Computed values

[rev-vdW-DF2] TiO2(101) (anatase, clean surface), ordered monolayer of the phosphonic acid C6H6F9O3P (R-PO(OH)2 → RPO3H* + H*, R = 1H,1H,2H,2H-perfluorohexyl, H* on a surface anion), packing density 2.58 molecules/nm², 1 per supercell (remark: not checked against measurements): monolayer formation energy per molecule from the uncoated substrate and the vapor (negative values favorable) = -2.64 eV, reaction energy per unit area relative to the uncoated surface and gas-phase molecules (negative = favorable) = -6.8 eV/nm²
[rev-vdW-DF2] bare Au(111), ordered monolayer of the alkyne C8H6 (R-C≡CH → RCC* + ½ H2, R = phenyl), 4.58 molecules per nm², 2 per cell (remark: not checked against measurements; without the herringbone reconstruction): monolayer formation energy per molecule from the uncoated substrate and the vapor (negative values favorable) = -0.25 eV, reaction energy per unit area relative to the uncoated surface and gas-phase molecules (negative = favorable) = -1.2 eV/nm², φ (uncoated substrate) = 5.48 eV
[rev-vdW-DF2] pristine (10-10) face of AlN, ordered monolayer of the phosphonic acid C11H25O4P (R-PO(OH)2 → RPO3H* + H*, R = 11-hydroxyundecyl, H* on a surface anion), packing density 2.59 molecules/nm², 2 per supercell (remark: not checked against measurements; protons moved, so the layer isn't quite the equation's product): monolayer formation energy per molecule from the uncoated substrate and the vapor (negative values favorable) = -7.34 eV, reaction energy per unit area relative to the uncoated surface and gas-phase molecules (negative = favorable) = -19.0 eV/nm²
[optB88-vdW on rev-vdW-DF2 geometries] bare Ta(110), ordered monolayer of the carboxylic acid C5H10O2 (R-COOH → RCOO* + ½ H2, R = butyl), 5.21 molecules per nm², 2 per cell (remark: not checked against measurements; a carboxylate has bent over, and binds through its carbon too): monolayer formation energy per molecule from the uncoated substrate and the vapor (negative values favorable) = -3.58 eV
[rev-vdW-DF2] Si(110), with one H on each top Si atom, ordered monolayer of the alkene C20H40 (Si-H* + R-CH=CH2 → Si-CH2CH2R*, R = octadecyl), 3.19 molecules per nm², 2 per cell (remark: not checked against measurements): monolayer formation energy per molecule from the uncoated substrate and the vapor (negative values favorable) = -2.84 eV, reaction energy per unit area relative to the uncoated surface and gas-phase molecules (negative = favorable) = -9.0 eV/nm²
[rev-vdW-DF2] H-terminated Ge(111) (one H per surface Ge atom), ordered monolayer of the alkyne C10H18 (Ge-H* + R-C≡CH → Ge-CH=CHR*, R = octyl), packing density 4.81 molecules/nm², 2 per supercell (remark: not checked against measurements): monolayer formation energy per molecule from the uncoated substrate and the vapor (negative values favorable) = -2.56 eV, reaction energy per unit area relative to the uncoated surface and gas-phase molecules (negative = favorable) = -12.3 eV/nm²
[BEEF-vdW on rev-vdW-DF2 geometries] clean α-Al2O3(1-102) surface, ordered monolayer of the phosphonic acid C8H19O3P (R-PO(OH)2 → RPO3H* + H*, R = octyl, H* on a surface anion), packing density 4.11 molecules/nm², 1 per supercell (remark: not checked against measurements): monolayer formation energy per molecule from the uncoated substrate and the vapor (negative values favorable) = -3.89 eV
[optB88-vdW on rev-vdW-DF2 geometries] bare tetragonal SrTiO3(001), SrO-ended, ordered monolayer of the amine C10H6F17N (R-NH2 → RNH2*, R = 1H,1H,2H,2H-perfluorodecyl), packing density 2.2 molecules/nm², 2 per supercell (remark: not checked against measurements): monolayer formation energy per molecule from the uncoated substrate and the vapor (negative values favorable) = -1.85 eV